Calculated properties

r²SCAN gives the V_Ge^0 defect (next to 3 C and 1 Si) in CGeSi3 in Cm (40-atom cell) a D(E) averaged from about 0.4 eV below to about 0.4 eV above EF of 0.161 states/eV per atom.

PBEsol gives the (110) surface of CdMgTe2 in Pmc2_1 (11.9 Å film) a computed minimum direct band gap of 1.804 eV.

r2SCAN-L predicts that the Ca_Mg^0 defect (14-fold site) in Al4CaMg8 in C2/m (26-atom cell, from the pure elements) (remark: doubtful: it includes the strain energy of another functional's geometry) has an energy of formation of -0.10 eV.

PBEsol gives La3MnRu5Sb6 in P2 (far pair) a D(E) averaged from about 0.4 eV below to about 0.4 eV above EF of 0.746 states/eV per atom, a spin polarization near the Fermi level of -13.04 %, a total spin magnetic moment of the cell of 4.937 μ_B and a largest on-site spin moment of 2.821 μ_B.

PBEsol predicts that the He_i^0 defect in F6LiRu in P312 (24-atom cell) has a total spin magnetic moment of the cell of 9 μ_B and a largest on-site spin moment of 2.055 μ_B.

HISS gives the Si_As defect in AsP in P2_1/m (1 in 16) a D(E) averaged from about 0.4 eV below to about 0.4 eV above EF of 0.069 states/eV per atom.

r²SCAN gives Cu substituting for Ta in M-YTaO4 in C2/c (12.5% Cu) (remark: doubtful: the cell's symmetry or starting geometry may have kept it from a lower structure) a mean dopant–neighbour distance over the 4 closest atoms of 1.897 angstrom.

HSE12s predicts that the (10-10) surface of NiPdSn2 in P-3m1 (13.9 Å film) has a D(E) averaged from about 0.2 eV below to about 0.2 eV above EF of 0.413 states/eV per atom.